First-principles data

PET-OMat-S (machine-learned potential) predicts that MgLa2VO6 (space group No. 148) has a volume of 12 Å³/atom.